First-principles data

r²SCAN+D3(BJ) run on Ba2CaTa2O8 (R-3m, #166) (remark: doubtful: it includes the strain energy of another functional's geometry) finished: ΔE_mix vs. R-3m Ba3Ta2O8 and R-3m Ca3Ta2O8 = 53.45 meV/atom